DFT results

According to PBE, Pb substituting for In in zinc-blende InSb (F-43m) (1 in 16) has an a of 6.665 angstrom, an average distance from the dopant site to its 4 nearest neighbors of 3.008 angstrom and a relative change in mean atomic volume of 1.310 %.
According to PBEsol, Cl substituting for S (next to 4 Zn) in Zn3HgS2Te2 (P3m1) (12.5% Cl) has an a of 4.212 angstrom, a unit cell dimension c of 13.46 angstrom, an average distance from the dopant site to its 4 nearest neighbors of 2.810 angstrom and a relative change in mean atomic volume of 3.030 %.
According to PBE+D3(BJ), N substituting for S in MoSSe (P-6m2) (25% N) has an a of 3.180 angstrom, a unit cell dimension c of 12.11 angstrom, an average distance from the dopant site to its 3 nearest neighbors of 2.056 angstrom and a relative change in mean atomic volume of -4.315 %.
According to PBEsol, Sn_{In} (site 1 of 2) in Al1 In2 N3 (P-3m1, #164) (25% Sn-doped) has an a of 3.166 angstrom, a unit cell dimension c of 15.74 angstrom, an average distance from the dopant site to its 6 nearest neighbors of 2.312 angstrom and a relative change in mean atomic volume of 2.847 %.